{"formula": "shorted FeCAP made of (001)-oriented Pca21 HfO2 and (100)-oriented, oxygen-terminated IrO2 electrodes", "case": "8 cation planes thick, rutile IrO2 strained to fit the film, abrupt single-domain model, polarization counted from cubic fluorite, polarized from bottom to top, with one O moved from the film's outermost layer into the electrode at the bottom interface, one per 79 Å², neutral cell", "xc": "spin-polarized r2SCAN+rVV10 on geometries relaxed without spin", "remark": "the same calculation in r2SCAN+rVV10 missed its lab check; the electrode is strained by up to 5.1%; includes a slide or shear of the stack; the film became distorted at an interface", "film-to-electrode O transfer energy ΔE [eV]": 4.49}